Simulation summary

Ba3Zn2Pb2Si2 (space group Cm) by DFT-r2SCAN → mean distance from the Si site to its 3 nearest neighbours 2.613 Å